Calculated properties

compound	method	remark	helper's share of the nitride's rate	log10 of the nitride's etch rate in nm/min	log10 of the selectivity for nitride
HF in the presence of trifluoroacetic acid (TFA) at 290 °C and 10000 Pa	B3LYP-D3(BJ) saddle energies with OrbMol vibrations in Eyring rates	the pressure is the additive's, beside 1,000 Pa of HF	0.91	-1.45	3.46